Within PBE, rhombohedral NaLiVNbS<sub>6</sub> (space group R3, #146) is found to have a volume of 23 Å³ per atom.
tetragonal ordered Hf<sub>0.5</sub>Zr<sub>0.5</sub>N (space group P4/mmm, #123) (under uniaxial strain of -1% in the [110] direction) was studied in LDA, where its density of states within about 0.2 eV of the Fermi level equals 0.316 states/eV per atom and its mean Fermi velocity equals 9.899 10⁵ m/s.
tetragonal Mn<sub>2</sub>CoCuSb<sub>2</sub> (space group P-4m2, #115) was studied in PBEsol, where its lattice constant a equals 4.120 Å, its lattice constant c equals 5.926 Å, its density equals 7.855 g/cm³, its mean distance to the nearest neighbour equals 2.514 Å, its shortest distance from Co to its first shell of neighbours equals 2.501 Å and its longest distance from Co to its first shell of neighbours equals 2.502 Å.
Within PBEsol, hexagonal Sn<sub>3</sub>Sb<sub>4</sub> (space group P6<sub>3</sub>/m, #176) is found to have a volume of 28 Å³ per atom.
Within PBEsol, MgCoF4 (space group Cmmm) is found to have a volume of 11 Å³ per atom.
CoNiPCl (space group P3m1) was studied in PBE (remark: doubtful), where its density of states within about 0.2 eV of the Fermi level equals 0.345 states/eV per atom and its spin polarisation near the Fermi level equals -15.14 %.
Within r2SCAN+D3(BJ), TlGaS2 (space group P-6m2) is found to have a computed smallest direct gap of 0.732 eV. In the lab, TlGaS2 (monoclinic, C2/c) shows a smallest direct gap of 2.62 eV (single crystal, low temperature, exciton peak plus estimated exciton binding energy, exciton absorption).
tetragonal Fe<sub>2</sub>Pt<sub>3</sub>Ni<sub>3</sub> (space group P4mm, #99) (under uniaxial strain of +1% in the [001] direction) was studied in AM05, where its density of states within about 0.2 eV of the Fermi level equals 0.875 states/eV per atom, its spin polarisation near the Fermi level equals -56.42 % and its largest spin moment on one atom equals 2.999 μB.
orthorhombic TaNb<sub>2</sub>VO<sub>10</sub> (space group Amm2, #38) was studied in PBEsol (remark: doubtful), where its mean electron effective mass equals 1.07 electron masses.
rhombohedral Be<sub>3</sub>CdS<sub>2</sub>Se<sub>2</sub> (space group R3m, #160) was studied in PET-OMat-S (machine-learned potential), where its formation energy equals -0.7 eV per atom.
cubic IrNiSi (space group F-43m, #216) was studied in LDA, where its density of states within about 0.2 eV of the Fermi level equals 0.772 states/eV per atom and its mean Fermi velocity equals 3.774 10⁵ m/s.
Within PBE, orthorhombic Hf<sub>3</sub>CoNiSi<sub>3</sub> (space group Amm2, #38) (-0.8% equibiaxial strain in (001)) is found to have a density of states within about 0.4 eV of the Fermi level of 0.588 states/eV per atom, an energy relative to the unstrained cell of 1.749 meV/atom and a mean in-plane stress, positive in tension of -2.364 GPa.
Within HSE06@PBE, trigonal Mg<sub>6</sub>S<sub>4</sub>SeTe (space group P3m1, #156) is found to have a computed band gap of 2.0 eV.
Within PBE+D3(BJ), trigonal NbMoSe<sub>3</sub>S (space group P3m1, #156) (+1.5% equibiaxial strain in (0001)) is found to have a strain normal to the (0001) plane of -0.623 %.
GaAlAsBi (space group I212121) was studied in PET-OMAD-S (machine-learned potential), where its volume equals 27 Å³ per atom.
Within LDA, orthorhombic MgSiN2 (space group Pna21) is found to have a volume of 10 Å³ per atom.